Computed values

According to rev-vdW-DF2//r2SCAN+rVV10, the reaction O-H* + HfCl4 → O-HfCl3* + HCl on amorphous SiO2 dried to 1.4 free OH per nm², with strained Si atoms exposed (1.45 nm² cell) (remark: not checked against measurements; one patch of a glass that a learned potential made; the slab has a lower form) has a reaction energy (from the separated reactants to the adsorbed products) of -0.69 eV, a reaction energy (from the separated reactants to the separated products) of -0.29 eV and a desorption energy of the gaseous product of 0.40 eV.

At the PBEsol ΔSCF on r2SCAN+rVV10 geometries level, a C atom (in CHO2; bonded to H and 2 O) of reacted HCOOH (split into CHO2 (on Hf) and H (on O)) on hydroxylated monoclinic HfO2(-111), with 2.3 terminal OH and 2.3 bridging OH per nm² (coverage 0.76 per nm²) (remark: not checked against measurements; other products may be lower; less sure, as electrons probably drifted into a level that the hole pulls down) shows a core-level C 1s binding-energy shift (relative to C bonded to H and 2 O in gaseous HCOOH) of -1.91 eV.

According to LAK on r2SCAN geometries, an O atom (bonded to 2 In, 1 Ga and 1 Zn; 3.44 Å from the defect) at an O vacancy (charge +2; the missing O was bonded to 1 In and 2 Ga; nearest metals Ga at 1.6 Å, Ga at 2.1 Å, In at 2.3 Å, In at 3.3 Å and Zn at 3.6 Å) in amorphous phase of InGaZnO4 (270 K/ps quench) (remark: such values missed their lab check; a learned potential made the glass; includes a lasting rearrangement of the glass) has a quadrupole coupling C_Q of ¹⁷O of -3.07 MHz.

According to r²SCAN, Si at the bcc Mo Σ9 (114)[1-10] symmetric tilt GB (one solute atom per 0.84 nm²) (remark: not checked against measurements) has a free-surface segregation energy from a substitutional site in bulk Mo (negative if bound) (solute at its most stable site on either fracture surface) of -1.79 eV.

According to r2SCAN+rVV10, the band of the bend of OH bonded to two Al (the highest in wavenumber of 3 such; one mode per cell) at the reacting site before the step O-H* + SiCl4 → O-SiCl3* + HCl on hydroxylated α-Al2O3(0001) surface with 15.3 bridging OH groups per nm² (1.4 nm² cell) (remark: such values missed their lab check in r2SCAN+rVV10) has a harmonic wavenumber of 931 cm-1 and a harmonic wavenumber with D in place of H of 706 cm-1.

At the transition-state theory with Eckart tunneling on PBE0-D3(BJ)//ωB97X-D3(BJ) level, the gas-phase proton-transfer reaction HfI4 + HCl → HfClI3 + HI (remark: the same calculation in ωB97M-V missed its lab check on rates) shows a log10 of the rate constant in cm³ molecule⁻¹ s⁻¹ (100 °C, high-pressure limit) of -14.7, a log10 of the rate constant in cm³ molecule⁻¹ s⁻¹ (200 °C, high-pressure limit) of -14.2, a log10 of the rate constant in cm³ molecule⁻¹ s⁻¹ (300 °C, high-pressure limit) of -13.8 and a log10 of the rate constant in cm³ molecule⁻¹ s⁻¹ (400 °C, high-pressure limit) of -13.5.

At the r2SCAN+rVV10 level, BuSH adsorbed on Si(100)-(2×1), with one OH and one H on each dimer, and every OH on the same side of the row (coverage 0.85 per nm², intact) shows a net Bader charge on the adsorbate of 0.05 e and a vacuum level shift on adsorption of 0.03 eV.

According to r²SCAN, Sn at the (10-12)[1-210] symmetric tilt grain boundary in hcp Ru (1.46 solute atoms per nm²) (remark: this method missed its lab check) has a segregation energy from its most stable site in bulk Ru (negative if bound) (most stable site) of -0.50 eV.

At the HISS level, a Sb_N center in β-silicon nitride (on the N site with 3 Si neighbours at a mean 1.74 Å, net spin 0 μB at charge +4 and 1 μB at charge +3) (remark: it has rearranged away from the named sites; an unsure charge correction; such values missed their lab check) shows an emission width at 0 K (electron capture at charge +4) of 0.53 eV.

According to optB88-vdW//rev-vdW-DF2, the reaction Rh(acac)3* → Rh(CH3C(O)CHC(CH2)O)(acac)2* + H* on Rh(111) precovered with 3.8 NH per nm² (1.57 nm² cell, acac: acetylacetonate) (remark: the same calculation in rev-vdW-DF2 missed its lab check on clean surfaces' barriers) has an activation barrier from the adsorbed reactant of 0.61 eV and an energy of the transition state less that on the clean surface, both relative to the gas of 1.07 eV.

At the r²SCAN level, wurtzite Al0.75Sc0.25N with 2.08% Hf on the cation sublattice and 2.08% C on the anion sublattice (stress-free, one quasi-random Al35Sc12HfCN47 cell) shows a static permittivity perpendicular to c (at fixed strain) of 9.22 and a static permittivity along c (at fixed strain) of 12.79.

At the optB88-vdW//rev-vdW-DF2 level, SiF3CH3(ads) → SiF2CH3(ads) + F(ads) on Si-terminated PtSi(011) (axes b < a < c) (remark: the same calculation in rev-vdW-DF2 missed its lab check) shows an activation barrier from the adsorbed reactant of 1.04 eV and an energy of the transition state relative to the gas-phase reactant of 0.65 eV.